DFT results

## Ru (ruthenium metal) (space group P6₃/mmc), brittle cleavage on a (0001) plane containing an interstitial boron layer, B coverage 3.95 atoms nm⁻² or 1 per 4 primitive 1×1 cells, no net cell charge, cleavage through a 2.13 Å interlayer gap
DFT-r2SCAN results
remark: not checked against measurements
rigid ΔW_sep per B atom (doped minus pure crystal): -0.60 eV
peak tensile stress in unrelaxed cleavage: 38.1 GPa
change in peak cohesive stress (σ_max − σ_max,pure)/σ_max,pure: -3.9 %

## AlN (aluminum nitride) (space group P6₃mc), (101̄0) cleavage through a layer of substitutional B on Al sites, hexagonal wurtzite, boron sheet concentration 1.62 atoms per nm² or 1 for every 4 primitive 2D cells, uncharged cell, split between atomic planes spaced 1.79 Å, each surface exposing both Al and N
DFT-r2SCAN results
remark: not checked against measurements
rigid ΔW_sep per B atom (doped minus pure crystal): -0.39 eV
peak tensile stress in unrelaxed cleavage: 44.5 GPa
change in peak cohesive stress (σ_max − σ_max,pure)/σ_max,pure: 0.0 %